DFT results

TaWReS6 (Cm), sheet, 2 layers
functional: HSE06+D3(BJ)
remark: doubtful
ionisation energy: 5.7 eV

TaSi (Pnma)
functional: HSE12s+SOC
electronic density of states near the Fermi level (within about 0.4 eV): 0.412 states/eV per atom

NbPdSi (Pnma)
functional: vdW-DF3-opt1
electronic density of states near the Fermi level (within about 0.4 eV): 0.571 states/eV per atom

AlBiS2 (R-3m), (11-20) surface, thickness t = 8.7 Å
functional: DFT-r2SCAN
electronic density of states near the Fermi level (within about 0.2 eV): 0.214 states/eV per atom